Simulation summary

We ran r²SCAN + T-matrix and Boltzmann transport on a platinum-on-gallium substitution in wurtzite gallium nitride (space group P63mc, no. 186) (charge state -1, 2 unpaired electrons, free-carrier scattering neglected, defect concentration 1 × 10²⁰ cm⁻³, directionally averaged) (remark: this method missed its lab check on dopants that give free carriers; the defect's scattering is probably a little low; leaves out scattering by the defect's spin or reorientation) and found that its phonon thermal conductivity at 200 K is 80.0 W/m-K, its phonon thermal conductivity at 400 K is 55.8 W/m-K and its phonon thermal conductivity at 600 K is 44.3 W/m-K.

When Ga on C's site in 3C-SiC (space group F-43m) (charge +1, 2 unpaired electrons, no free-carrier scattering, 1e20 defects/cm³) is calculated with PBEsol (partly with r²SCAN force constants) + T-matrix and Boltzmann transport (remark: the same calculation in r2SCAN missed its lab check on dopants that give free carriers; the defect's scattering is probably a little low; leaves out scattering by the defect's spin or reorientation; may not be converged in the phonon mesh; rough, as its electronic state depends on the k-points; sensitive to a small gap between the defect's levels), the phonon thermal conductivity at 200 K is 208 W/m-K, the phonon thermal conductivity at 400 K is 125 W/m-K and the phonon thermal conductivity at 600 K is 92.2 W/m-K.

We ran PBEsol (partly with r²SCAN force constants) + T-matrix and Boltzmann transport on a selenium-on-oxygen substitution in α-alumina (space group R-3c, no. 167) (charge state +4, off-site Se (interstitial–vacancy-like), free-carrier scattering neglected, defect concentration 1×10²⁰ cm⁻³, directionally averaged) (remark: the same calculation in r2SCAN missed its lab check on dopants that give free carriers; the defect's scattering is probably a little low) and found that its phonon thermal conductivity at 200 K is 32.5 W/m-K, its phonon thermal conductivity at 400 K is 16.8 W/m-K and its phonon thermal conductivity at 600 K is 12.2 W/m-K.